RuCo6Ag3 [P3m1] (+2.4% [1-100] uniaxial strain) was studied in r2SCAN, where its magnetization M equals 1.08 μ_B/atom. Within r2SCAN, FeCo7 [Pmmm] is found to have a magnetization M of 1.93 μ_B/atom.